First-principles data

Crystal	Symmetry	Case	Method	Remark	Result	lab value
Rb2TlAlF6	Fm-3m	-	HSE06	-	computed bandgap energy 6.54 eV	-
Br$_6$Cs$_2$Ge	No. 225	-	r2SCAN+rVV10	-	mean atomic volume 33.4 Å3/atom	-
CuF$_3$Tl	No. 140	-	r2SCAN	-	formation energy -1.91 eV atom⁻¹	-
La$_2$MgS$_4$	No. 62	-	HSE06	-	computed bandgap energy 3.73 eV	-
BLiMnO$_3$	No. 174	-	r2SCAN	-	calculated density 3.33 g/cm3; energy relative to the most stable decomposition products -7 meV per atom; cohesive energy per atom 5.60 eV atom⁻¹	-
Tl3GaF6	P21/c	-	r2SCAN+rVV10	-	mean atomic volume 17.5 Å3/atom	-
Hg$_2$O$_7$Sb$_2$	No. 227	-	r2SCAN	-	calculated density 8.94 g/cm3; energy relative to the most stable decomposition products -58 meV per atom; cohesive energy per atom 3.53 eV atom⁻¹	-
EuPdP	P63/mmc	-	r2SCAN	-	calculated density 7.76 g/cm3; cohesive energy per atom 4.44 eV atom⁻¹; density of states at the Fermi level 1.26 per eV per atom	-
K2PtSe2	Immm	-	vdW-DF-cx	-	magnetization M 0.00 Bohr magnetons per atom	-
GaMn$_5$Pt$_2$	No. 139	-	r2SCAN	-	magnetization M 0.00 Bohr magnetons per atom	-
SnO2	I4/m	-	r2SCAN+rVV10	-	formation energy -1.82 eV atom⁻¹	SnO2 (rutile, P42/mnm): formation enthalpy -2.006 eV/atom
Na$_2$O$_7$S$_2$	No. 1	-	HSE06	-	computed bandgap energy 7.08 eV	-
KVMoO6	Pnma	gap: own, wavelength: 589, thickness: 500	r2SCAN with independent particles and r2SCAN's gap, at 589 nm	-	real part of the refractive index at 589 nm (provided the direct gap exceeds the photon energy) 2.28; double refraction at 589 nm (if that is longer than the direct-gap wavelength) 0.138	-
full-Heusler MnRu$_2$Sn	-	-	r2SCAN	-	calculated density 10.44 g/cm3; energy relative to the most stable decomposition products -96 meV per atom; cohesive energy per atom 4.99 eV atom⁻¹; density of states at the Fermi level 0.61 per eV per atom	-
F$_7$TlW	No. 146	-	HSE06	-	computed bandgap energy 4.63 eV	-
Cl$_4$CuRb$_2$	No. 64	-	r2SCAN	-	computed smallest direct gap 1.31 eV	-
CdPbSe$_2$	No. 156	nonmagnetic calculation	r2SCAN+rVV10	-	computed bandgap energy 1.31 eV	-
Ag$_2$F$_{11}$Li$_4$	No. 2	-	r2SCAN	the magnetic order is undecided	magnetization M 0.06 Bohr magnetons per atom	-
As$_2$Li$_2$Sr	No. 12	-	HSEsol	-	formation energy -0.92 eV atom⁻¹	-
Mn$_2$OsRu	No. 225	-	r2SCAN	-	mean atomic volume 13.4 Å3/atom	-
GdPbPt	No. 189	-	r2SCAN	-	mean atomic volume 23.1 Å3/atom	-
N$_4$Pr$_2$W	No. 227	-	r2SCAN	4f moments left out	magnetization M 0.00 Bohr magnetons per atom	-
LuO$_6$Pb$_2$Sb	No. 148	-	r2SCAN	-	magnetization M 0.00 Bohr magnetons per atom	-
K3AuO2	P42/mnm	-	PBE	-	calculated density 4.08 g/cm3; energy relative to the most stable decomposition products 7 meV per atom; cohesive energy per atom 3.03 eV atom⁻¹	-